Calculated properties

CsCl-type cobalt aluminide / DFT-PBEsol / average volume per atom 11 Å3/atom
CaWO4 [I41/a], (001) surface, 5.8 Å film / HSE06@PBE / computed bandgap energy 6.1 eV
CoDySi [Pnma, orthorhombic], (100)-oriented surface, t_film = 3.5 Å / SevenNet-l3i5 (machine-learned potential) / surface energy σ 1.4 J/m2
Ba2O6SnTi [Fm-3m, cubic], In replacing Sn, site fraction 1/4 / DFT-PBE (remark: doubtful) / total magnetization of the cell 0.269 μB / maximum spin magnetic moment on a single atom 0.015 μB
monoclinic zirconia, neutral Zr monovacancy, supercell of 24 atoms / DFT-PBE / total magnetization of the cell 0.004 μB / maximum spin magnetic moment on a single atom 0.003 μB
rock-salt zirconium nitride [Fm-3m, cubic], Hf replacing Zr, site fraction 1/16 / DFT-PBEsol / a-axis length 4.550 Å / average distance from the impurity site to the 6 nearest atoms 2.243 Å / per-atom volume change ΔV/V_0 -0.181 %
Pd2Pt2STe7 [Pm, monoclinic], middle pair / PET-MAD-S 1.6 (machine-learned potential) / pair association energy (negative favors association) 0.023 eV
Cd2SSe [R-3m, rhombohedral], (11-20)-oriented surface, t_film = 8.0 Å / optB86b-vdW (remark: doubtful: it includes the strain energy of another functional's geometry) / surface energy σ 0.7 J/m2
AsP [Cmc2_1, orthorhombic] / PBE+D3(BJ) / E_f 0.1 eV atom⁻¹
MoW [P4/mmm, tetragonal], (110)-oriented surface, t_film = 6.7 Å / DFT-PBE / electron work function 4.8 eV
Fe2GeSi [P2_1, monoclinic], (100)-oriented surface, t_film = 4.6 Å / DFT-PBE / net spin moment 0.9 μB per atom
Zr2CuSe4 [I41/amd] / DFT-PBEsol / a-axis length 7.620 Å / unit-cell parameter c 10.78 Å